Calculated properties

- a free-standing (011) film of 12 cation layers cut from polar orthorhombic (Pca21) Hf0.5Zr0.5O2, polar axis c, Hf and Zr in alternate planes, with 3 H2O taken up on each face and 1 × (H⁺ taken off on the positive face and H⁺ added on the negative face) per 37 Å² cell: r2SCAN+rVV10 (remark: not checked against measurements; some molecules are loosely bound and turn easily; sensitive to the arrangement of H; the k-mesh can miss a band edge) E_vac − E_CBM(bulk) at the positive polar face 2.01 eV, depth of the bulk conduction band minimum below the vacuum level of the negative polar face 1.97 eV